DFT results

crystal  system  functional  remark  initial-state O 1s binding-energy shift (relative to its element's mean in the defect-free film) [eV]  initial-state O 1s binding-energy shift (relative to the same atom without the defect) [eV]
amorphous InGaZnO₄  O atom (bonded to 2 Ga and 1 Zn; 3.65 Å from the defect) at an O vacancy (charge +2; the missing O was bonded to 2 Ga and 1 Zn; nearest metals Zn at 1.9 Å, Ga at 2.1 Å, Ga at 2.7 Å, In at 3.6 Å and Ga at 3.8 Å)  r2SCAN  not checked against measurements; a learned potential made the glass; includes a lasting rearrangement of the glass; without the cell's charged background, about 0.2 eV higher per unit of positive charge; with the core hole its sign may differ  0.23  -0.07